DFT results

## (111)-oriented CaF2 surface, reaction Ca(CH3)* + F* + CH4(g) → Ca(CH3)2* + HF(g) at a top Ca atom (originally bonded to 7 F), lateral cell area of 1.52 nm²
rev-vdW-DF2//r²SCAN+rVV10 results
remark: not checked against measurements
reaction energy of the ligand's uptake: 3.16 eV

## surface-fluorinated rutile-type SnO2(110) with an areal F density of 9.3 nm⁻², reaction SnH* + F* + SiH4(g) → SnH2* + SiH3F(g) at a top Sn atom (originally bonded to 5 O and 1 F), lateral cell area of 1.29 nm²
ωB97M-V//r²SCAN+rVV10 results
remark: not checked against measurements; a state may be metastable; sensitive to the slab's thickness
reaction energy of the ligand's uptake: 1.47 eV

## amorphous HfF4, reaction HfI3* + F* + SiI4(g) → HfI4* + SiFI3(g) at a top Hf atom (originally bonded to 6 F), 1.39 nm² cell
ωB97M-V//r²SCAN+rVV10 results
remark: not checked against measurements; a state may be metastable; one site of one small amorphous model
reaction energy of the ligand's uptake: 0.53 eV

## clean (10-10) facet of wurtzite-structure ZnO, reaction Zn* + CF3COOH(g) → Zn(CF3COO)* + H* (on O) at a top Zn atom (originally bonded to 3 O), lateral cell area of 1.34 nm²
ωB97M-V//r²SCAN+rVV10 results
remark: not checked against measurements
reaction energy of the ligand's uptake: -2.56 eV

## amorphous Al2O3 with 7.2 F/nm², reaction AlH* + F* + H2(g) → AlH2* + HF(g) at a top Al atom (originally bonded to 2 O and 2 F), lateral cell area of 1.11 nm²
rev-vdW-DF2//r²SCAN+rVV10 results
remark: not checked against measurements; a state may be metastable; one patch of a glass that a learned potential made; the surface is metastable, as it has a lower form
reaction energy of the ligand's uptake: 2.06 eV

## ScF3(100) surface at a six-coordinate site, reaction ScCl* + F* + HCl(g) → ScCl2* + HF(g) at a top Sc atom (originally bonded to 6 F), lateral cell area of 1.62 nm²
HSE06-D3(BJ)//r²SCAN+rVV10 results
remark: not checked against measurements
reaction energy of the ligand's uptake: 0.08 eV

## β-ZrF4(100) decorated with a single ZrF4 unit, reaction ZrCl* + F* + SiCl4(g) → ZrCl2* + SiFCl3(g) at the added Zr atom (originally bonded to 6 F), lateral cell area of 1.54 nm²
HSE06-D3(BJ)//r²SCAN+rVV10 results
remark: not checked against measurements
reaction energy of the ligand's uptake: -0.24 eV

## amorphous HfO2 with 6.7 F/nm², reaction Hf(C2H5)* + F* + C2H6(g) → Hf(C2H5)2* + HF(g) at a top Hf atom (originally bonded to 5 F and 1 O), lateral cell area of 1.19 nm²
HSE06-D3(BJ)//r²SCAN+rVV10 results
remark: not checked against measurements; a state may be metastable; one patch of a glass that a learned potential made; the surface is metastable, as it has a lower form
reaction energy of the ligand's uptake: 2.55 eV